First-principles data

Crystal	Case	Theory	Remark	Result
α-cristobalite SiO2(101) surface with 4.9 single silanol groups per nm²	band of the antisymmetric C-H stretch of CH3 bonded to Si (6 modes per cell) at the reacting site before the step O-SiMe3* + HfCl4 → O-HfCl3* + SiMe3Cl (earlier: SiMe3(NMe2) binds at O-H and loses NMe2 as HNMe2), supercell cross-section 1.6 nm²	DFT (PBEsol)	not checked against measurements; rough, from few k-points	total in-plane IR intensity per cell (both components added) 15 km/mol
bare Mo(110)	band of the antisymmetric deformation of CH3 bonded to three Mo (mixed with the umbrella of CH3 bonded to three Mo; the lower in wavenumber of 2 such; one mode per cell) at the reacting site after the step AlMe2(OiPr) → AlMe(OiPr)* + Me*, 1.1 nm² cell	DFT (PBEsol)	not checked against measurements; the product may have lower forms	IR intensity per cell with the field normal to the surface 11 km/mol
otherwise H-covered Si(110)	band of the bend of SiH bonded to three Si (4 modes per cell) at the reacting site after the step PH3(g) → PH2* + H* (at two bonded surface atoms (bare Ge and bare Ge)), 1.3 nm² cell	rev-vdW-DF2	not checked against measurements; the product may have lower forms	IR intensity per cell with the field normal to the surface 0.9 km/mol
β-phase Si3N4 (0001) surface with areal densities of 6.0 NH2/nm² and 6.0 NH/nm²	band of the N-H stretch of hydrogen-bonded NH2 bonded to Si (the higher in wavenumber of 2 such; one mode per cell) at the reacting site before the step N-Hf(NH2)(NMe2)2* + NH3 → N-Hf(NH2)2(NMe2)* + HNMe2 (earlier: Hf(NMe2)4 binds at N-H and loses NMe2 as HNMe2, then NH3 replaces the grafted group's NMe2 with NH2, releasing HNMe2), supercell cross-section 1.5 nm²	DFT (PBEsol)	not checked against measurements; rough, from few k-points	total in-plane IR intensity per cell (both components added) 380 km/mol
a-InGaZnO4 (6.9 OH/nm²)	band of the bend of OH bonded to two Zn (mixed with the bend of OH bonded to Ga and In; the lower in wavenumber of 2 such; one mode per cell) at the reacting site before the step O-H* + O-SiH2(NEt2)* → (O)2SiH2* + HNEt2 (earlier: SiH2(NEt2)2 binds at O-H and loses NEt2 as HNEt2), supercell cross-section 1.2 nm²	rev-vdW-DF2	not checked against measurements; one small patch, and a learned potential made the glass	IR intensity per cell with the field normal to the surface 0.0 km/mol
hydroxylated alpha-Al2O3 (0001) carrying 15.3 × 10¹⁴ bridging OH/cm²	band of the Si-O stretch of O bonded to two Al and Si (one mode per cell) at the reacting site after the step O-H* + SiMe2(NMe2)2 → O-SiMe2(NMe2)* + HNMe2, supercell cross-section 1.4 nm²	r2SCAN+rVV10	not checked against measurements; the product may have lower forms	IR intensity per cell with the field normal to the surface 180 km/mol
uncovered (111) face of iridium	band of the bend of CH bonded to two C and Ru (mixed with the bend of CH bonded to two C and Ir; the 2nd highest in wavenumber of 6 such; one mode per cell) at the reacting site after the step RuCp2 → Ru(C5H5)* + C5H5*, supercell cross-section 1.0 nm²	DFT (PBEsol)	not checked against measurements; the product may have lower forms	IR intensity per cell with the field normal to the surface 0.0 km/mol
uncovered (0001) face of ruthenium	band of the antisymmetric Ru-O stretch of O bonded to two Ru (one mode per cell) at the reacting site after the step RuO4 → RuO3* + O*, supercell cross-section 1.0 nm²	rev-vdW-DF2	not checked against measurements; the product may have lower forms	IR intensity per cell with the field normal to the surface 0.9 km/mol
Ge(100)-p(2×2) (clean, buckled dimers)	band of the Mo-O stretch of O bonded to Mo (one mode per cell) at the reacting site after the step MoO2Cl2 → MoO2Cl* + Cl*, supercell cross-section 1.3 nm²	DFT (PBEsol)	not checked against measurements; the product may have lower forms	IR intensity per cell with the field normal to the surface 0.7 km/mol